In-Ga-Zn oxide (amorphous, 1:3:6 metal atomic ratio), Zn atom (bonded to 4 O; 3.50 Å from the defect) at interstitial H (charge -1; as H on metal; nearest metals Zn at 1.6 Å, Zn at 1.7 Å, Zn at 2.7 Å, Zn at 3.0 Å and Zn at 3.0 Å) by HSE06 on r2SCAN geometries (remark: such values missed their lab check; a learned potential made the glass; usually not the lowest form at this charge) => ⁶⁷Zn C_Q 37.8 MHz
otherwise clean pseudomorphic Si₀.₅Ge₀.₅(001)-2×1 on Si (−2.0% in-plane strain), reaction GeH2* → GeH* + H* (decomposition of an adsorbed fragment; the group's H moves to a surface Ge atom that is bonded to its site) bridging neighbouring atoms of two dimers in one row (Si and Si), in-plane supercell area 2.36 nm² by r2SCAN+rVV10 (remark: one random arrangement of the alloy) => R(H-Ge) in the transition-state geometry, new bond 1.75 Å, d(Ge–H) at the TS (bond cleaved) 1.94 Å, minimum possible magnitude of the imaginary frequency at the saddle point 385 cm⁻¹
gaseous SO2F2, name: sulfuryl fluoride by B2GP-PLYP-D3(BJ)//ωB97X-D3(BJ) => adiabatic electron affinity EA_ad 1.27 eV
gaseous Cu(acac)(CO), name: (acetylacetonato)(carbonyl)copper by r2SCAN-D4//ωB97X-D3(BJ) (remark: not checked against measurements; the ion is at best metastable) => adiabatic electron affinity EA_ad 0.07 eV, negative-ion vertical detachment energy 0.52 eV
Mo(110) surface with a 1/2 ML (2×1) oxygen overlayer in threefold sites, Hf atom (bonded to 4 N, and to 2 O of the surface) of intact adsorbed Hf(NMe2)4, coverage = 0.89/nm2 by PBEsol ΔSCF on r2SCAN+rVV10 geometries (remark: its lab check passed, but had no case like this; partly dissociated, with a bond stretched by over 18%; its calibration, in a metal, may not carry over; at best metastable, as a reacted form is lower; less sure for a transition metal in a compound) => Hf 4f7/2 XPS peak position on a Fermi-referenced binding-energy scale calibrated with one measured line 15.58 eV
La₃Pd₄Si₄ (lanthanum palladium silicide) [Immm, orthorhombic], r2SCAN-optimized geometry with lattice parameters a < b < c by r2SCAN meta-GGA => specific Sharvin conductance, (001) plane 0.292 ×10¹⁵ S/m², specific Sharvin conductance, (100) plane 0.517 ×10¹⁵ S/m², specific Sharvin conductance, (010) plane 0.466 ×10¹⁵ S/m², specific Sharvin conductance, (110) plane 0.489 ×10¹⁵ S/m², specific Sharvin conductance, (101) plane 0.516 ×10¹⁵ S/m², specific Sharvin conductance, (011) plane 0.464 ×10¹⁵ S/m²
HCl on Si-terminated tetragonal MoSi₂(112) with 14.5 preadsorbed O atoms per nm², slab cell with a surface area of 1.24 nm² by rev-vdW-DF2 (remark: this method missed its lab check on clean surfaces; the surface itself rearranges; the layer has a lower arrangement that the search missed; may include a further rebuilding of the surface) => adsorbate binding energy (negative = attractive) -0.29 eV, change in adsorption energy relative to the clean surface (positive = weaker binding) -0.02 eV
adsorbed Al(N(CH₃)₂)Cl₂ on the mixed Al–Ir-terminated (110) facet of IrAl by r2SCAN+rVV10//rev-vdW-DF2 (remark: the same calculation in rev-vdW-DF2 missed its lab check on binding energies) => adsorption free energy in the harmonic approximation at 200 °C and 10 Pa -1.38 eV, adsorption free energy in the harmonic approximation at 300 °C and 10 Pa -1.09 eV, adsorption free energy in the harmonic approximation at 400 °C and 10 Pa -0.80 eV
gas-phase dissociative electron attachment e⁻ + C2F5CH=CH2 → C2F5 + C2H3⁻, parent molecule: 3,3,4,4,4-pentafluoro-1-butene by r2SCAN-D4//ωB97X-D3(BJ) (remark: not checked against measurements) => thermochemical threshold Eth(0 K) 3.70 eV
aqueous cleavage of the Sn-O bond of Sn(OH)3-OZn(OH)(H2O)2 (a cluster model of an oxide of In, Ga, Zn or Sn, such as IGZO or ITO) by HF with H3O⁺, microsolvated by 3 additional H2O, c(preassociated etchant) = 1 mol/L, entering ligand first adds to the metal center by ωB97M-V/SMD//B3LYP-D4 (remark: this method missed its lab check; includes the metal's uptake of water; the metal may hold too few waters; forms with a further bridge, which can be much lower, were left out) => ΔEel(separated reactants → product complex) -243.1 kJ/mol
ruthenium aluminide [Pm-3m, cubic], free-standing (100) slab, 1.04 nm thick,, 7 atomic layers thick, Al-terminated top and bottom, top side covered with 5.6 ordered O adatoms per nm², current in the [010] direction at 300 K, site-projected within atomic spheres by r2SCAN meta-GGA => relative contribution of atomic layer 6 from the top (ruthenium) to the ballistic conductance 15.7 %, relative contribution of atomic layer 7 from the top (aluminum) to the ballistic conductance 1.0 %
hcp Ru (10-11)[1-210] symmetric tilt grain boundary containing Zn, replacing the most tightly squeezed ruthenium atom, one solute atom for every 0.66 nm² by r2SCAN meta-GGA (remark: this method missed its lab check) => segregation energy relative to a substitutional site in bulk Ru (negative = favorable segregation) -0.54 eV
rhodium aluminide [Pm-3m, cubic], B at a vacancy trap on the Rh sublattice, B coordinated by 8 Al and 6 Rh, vacancy formation energy included, B referenced to α-rhombohedral boron and removed Rh to elemental Rh by r2SCAN+rVV10 on rescaled r2SCAN geometries (remark: not checked against measurements) => E_sol (no ZPE) 4.57 eV
(0001) face of alpha-quartz SiO₂ bearing 9.7 geminal silanols per square nanometer, etch step (*O)2SiF2 + NH3(g) → (*O)SiF2(NH2) + *OH (NH3 breaking the Si-O back bond), A_cell = 1.44 nm² by r2SCAN+rVV10 => change in zero-point energy from the adsorbed reactant to the transition state 0.02 eV, zero-point vibrational energy (ZPVE) contribution to the transition state energy relative to isolated reactants 0.12 eV, ΔE_ZPE of adsorption into the pre-reaction state 0.1 eV, ΔE_ZPE for forming the product from the separated reactants 0.08 eV
an O vacancy in amorphous In-Ga-Zn oxide (In:Ga:Zn = 2:1:1), 171-atom sample no. 8 by DD-PBE0 + transition-state theory with r2SCAN prefactors (remark: a learned potential made the glass; not checked against measurements) => log10 D_eff [cm²/s] (T = 100 °C, EF = CBM, trapping at q = 0) -23.7, log10 D_eff [cm²/s] (T = 200 °C, EF = CBM, trapping at q = 0) -19.1, log10 D_eff [cm²/s] (T = 300 °C, EF = CBM, trapping at q = 0) -16.1
V(OH)₃ + O⁻ channel of DEA to gaseous VO(OH)₃ by ωB97M-V//ωB97X-D3(BJ) (remark: not checked against measurements; unsure, as CCSD(T) disagrees) => thermochemical threshold Eth(0 K) 4.21 eV
rutile TiO2 [P42/mnm], interstitial H next to interstitial H, charge +1, spin 1/2, about C1 symmetry, nucleus: H with 1 O at 0.98 Å, part of the defect, 6.18 Å from the atom with the most spin by HSE06 hybrid DFT (remark: this charge is never the stable one) => ¹H A-tensor principal component of least magnitude -0.18 MHz, intermediate-magnitude principal value of the ¹H hyperfine tensor -0.40 MHz, ¹H principal hyperfine coupling constant (largest in magnitude) 0.59 MHz
CH₃O on Si-terminated t-WSi₂(112), slab cell with a surface area of 1.24 nm² by rev-vdW-DF2 (remark: not checked against measurements) => adlayer formation energy per adsorbate at 0.8 nm⁻², from CH₄(g), H₂O(g) and H₂(g) -0.39 eV, adlayer formation energy per adsorbate at 2.4 nm⁻², from CH₄(g), H₂O(g) and H₂(g) -0.37 eV, adlayer formation energy per adsorbate at 4.8 nm⁻², from CH₄(g), H₂O(g) and H₂(g) -0.37 eV
the gas-phase ion-pair formation e⁻ + Ir(OAc) → Ir⁺ + OAc⁻ + e⁻ by r2SCAN-D4//ωB97X-D3(BJ) (remark: not checked against measurements; a ground state's spin is unsure) => thermochemical threshold Eth(0 K) 8.96 eV
fluorine substituting for oxygen in amorphous indium gallium oxide with In:Ga = 1:2, charge -1, as a fluoride ion, with two electrons trapped near it, with F bonded to Ga at 1.86 Å, In at 2.55 Å by r2SCAN meta-GGA (remark: a learned potential made the glass) => highest harmonic frequency from a partial Hessian of the defect atoms only 441 cm⁻¹, Bader partial charge on that fluorine -0.82 e
oxidation of the In–P bond in the InP cluster model InCl₂(H₂O)-PH₂ by H₂O₂ in aqueous solution, microsolvated by 3 additional H2O, c(etchant) = 1 mol/L, oxidation in multiple steps by ωB97M-V/SMD//B3LYP-D4 (remark: this method missed its lab check; probably too high, as this functional overestimates saddles with a long O-O bond; the metal has fewer neighbors than in many solids, so may react far more easily than its film; the metal may hold too few waters; ωB97M-V's barriers on metals are below measured ones) => electronic part (gas phase) of the Gibbs activation barrier at 25 °C -42.7 kJ/mol, continuum solvation contribution to the Gibbs energy of activation at 25 °C 93.2 kJ/mol, zero-point energy contribution to the Gibbs free energy of activation at 25 °C 0.1 kJ/mol, thermal enthalpy part of the Gibbs energy barrier at 25 °C -3.6 kJ/mol, activation entropy term −TΔS‡ at 25 °C 63.8 kJ/mol
the gas-phase dissociative ionization e⁻ + MePO3H2 → PO(OH)2 + CH3⁺ + 2 e⁻, parent molecule: methylphosphonic acid by B2GP-PLYP-D3(BJ)//ωB97X-D3(BJ) (remark: not checked against measurements) => thermochemical threshold Eth(0 K) 13.66 eV
surface-bound NO on PtSi (011) in the b < a < c axis setting, Si-terminated by r2SCAN+rVV10//rev-vdW-DF2 (remark: the same calculation in rev-vdW-DF2 missed its lab check on binding energies) => adsorption free energy in the harmonic approximation at 200 °C and 10 Pa -0.26 eV, adsorption free energy in the harmonic approximation at 300 °C and 10 Pa 0.00 eV, adsorption free energy in the harmonic approximation at 400 °C and 10 Pa 0.25 eV
gaseous TiOBr2, name: dibromooxotitanium by ωB97M-V//ωB97X-D3(BJ) (remark: not checked against measurements) => vertical ionization potential 10.99 eV, IE_ad 10.30 eV, EA (vertical) 2.48 eV, adiabatic electron affinity EA_ad 2.79 eV